Computed values

r2SCAN+rVV10 run on BeLiPS4 (I-4) finished: net spin moment = 0.0 μB/atom
DFT (PBE) run on AgAlCa6 (Pmn2_1) finished: mass density = 2.24 g/cm³, ΔE vs. competing phases = 32 meV/atom, crystal binding energy relative to isolated atoms = 2.32 eV/atom, total DOS at the Fermi energy = 1.01 per eV per atom
DFT (PBEsol) run on B2C2Mg (Pnnm) finished: mass density = 2.54 g/cm³
r2SCAN+rVV10 run on Pd3SeS3Cl2 (Cm) finished: mass density = 5.08 g/cm³, crystal binding energy relative to isolated atoms = 3.55 eV/atom